DFT results

We ran DFT-r2SCAN on nitrogen-site oxygen (ON) in ZrTa2N in P4/nmm, no. 129 (1 out of 8) and found that its substitution energy is -1.30 eV.

When zirconium-site ruthenium (RuZr) (12-fold site) in Zr5Te4 in I4/m, no. 87 (1 out of 15) is calculated with DFT-HSE06, the substitution energy is 1.00 eV.

When a (10-10)-oriented Mg6AuBi2 surface in P-62m, no. 189 (19.8 Å thin film) is calculated with PET-OMat-S (machine-learned potential), the surface energy is 0.40 J/m².

We ran BLYP on the (010) surface of NbCuSn in Pnma (7.8 Å film) and found that its work function is 3.58 eV.

We ran DFT-r2SCAN on sulfur-site nitrogen (NS) (8-fold site) in Rb6HgS4 in P63mc, no. 186 (1 out of 16) and found that its net spin moment of the cell is 1 μB and its largest spin moment on one atom is 0.809 μB.

We ran PBEsol+U on LaPrLi2In10 in I4/mmm, no. 139 (remark: doubtful: the run may have ended in a false, metastable or unconverged electronic or spin state) and found that its net moment is 0.19 μB per atom.

We ran DFT-HSE06 on a (0 1 0)-oriented Ga2S2Te surface in Cc, no. 9 (13.9 Å thin film) and found that its ionization potential is 6.07 eV.

When oxygen-site bromine (BrO) (site 1 of 3) in a sheet of AsO2 (1 out of 16) is calculated with LAK (remark: doubtful), the ionization potential is 6.79 eV.

When a (1 0 0)-oriented ZrTaCoSi2 surface in I-4m2, no. 119 (5.7 Å thin film) is calculated with DFT-PBEsol, the mean distance to the nearest neighbour is 2.464 Å, the distance between the film's outermost nuclei is 4.442 Å and the shortest distance between two atoms is 2.297 Å.

We ran DFT-HSE06 on scandium-site manganese (MnSc) in ScAl2Si2 in P-3m1, no. 164 (7.14% Mn substitution) and found that its spin polarisation near the Fermi level is -2.36 %, its net spin moment of the cell is 4.526 μB and its largest spin moment on one atom is 4.485 μB.

We ran mBEEF on tungsten-site zinc (ZnW) in BaWO4 in C2/c, no. 15 (1 out of 4) and found that its net spin moment of the cell is 4 μB and its largest spin moment on one atom is 0.777 μB.

We ran LC-ωPBE on aluminum-site titanium (TiAl) in sodalite-type Ca4Al6O13 (1 out of 12) (remark: doubtful) and found that its computed widest gap near the Fermi level is 7.007 eV.

When ZrHf2Se5S in Cm is calculated with r²SCAN+D3(BJ), the density is 6.506 g/cm³, the mean distance to the nearest neighbour is 2.607 Å, the lattice constant a is 6.474 Å, the lattice constant b is 11.21 Å, the lattice constant c is 6.157 Å and the β of the conventional cell is 90.11 °.

When a (0 1 0)-oriented Ba4Sr3Ca2 surface in C2/m, no. 12 (6.7 Å thin film) is calculated with DFT-r2SCAN, the density of states within about 0.2 eV of the Fermi level is 1.397 states/eV per atom.

When a neutral Al vacancy (site 2 of 2) in TiPd4Al3 in R-3m (32-atom cell, from the pure elements) is calculated with DFT-HSE06 (remark: doubtful: it includes the strain energy of another functional's geometry), the defect formation energy is 2.24 eV.

When a (1 1 0)-oriented Ca2YZn3 surface in P4/mmm, no. 123 (10.1 Å thin film) is calculated with DFT-HSE06, the density of states within about 0.2 eV of the Fermi level is 0.522 states/eV per atom.

When a (0001)-oriented MoZn3 surface in P63/mmc, no. 194 (11.1 Å thin film) is calculated with MACE-MPA-0 (machine-learned potential), the surface energy is 1.27 J/m².

When NaScTiSnO6 in R3, no. 146 is calculated with vdW-DF3-opt2 (remark: doubtful: it includes the strain energy of another functional's geometry), the energy of mixing from NaScTi2O6 and NaScSn2O6 in the R3 structure is -1.504 meV/atom.

When aluminum-site germanium (GeAl) in MgInAlSe4 in I-4, no. 82 (1 out of 8) is calculated with N12 (remark: doubtful: the moment doesn't fit the electron count, so bands are partly filled on this k-mesh), the computed widest gap near the Fermi level is 1.396 eV and the computed gap between filled and empty levels is 0.000 eV.

When a (10-10)-oriented Zr3PtNi2Zn3 surface in P-62m, no. 189 (12.0 Å thin film) is calculated with r²SCAN+rVV10, the work function is 3.90 eV.

We ran DFT-HSE06 on Pb3SeTe2 in P4/nmm and found that its computed smallest direct gap is 0.890 eV.

When a neutral copper vacancy (VCu) in IrCuIn4 in P4/mmm, no. 123 (24 atoms/cell) is calculated with DFT-r2SCAN, the mean outward shift of the defect site's first shell of neighbours is -0.012 Å and the largest shift of a host atom is 0.018 Å.

When a neutral silicon vacancy (VSi) in SnGe10Si in P3m1, no. 156 (48-atom supercell, elemental reference states) is calculated with BEEF-vdW (remark: doubtful: it includes the strain energy of another functional's geometry), the defect formation energy is 1.35 eV.

When a (1 1 0)-oriented La4AgIn surface in P4/mmm, no. 123 (8.3 Å thin film) is calculated with HSEsol (remark: doubtful: it includes the strain energy of another functional's geometry), the surface energy is 0.77 J/m².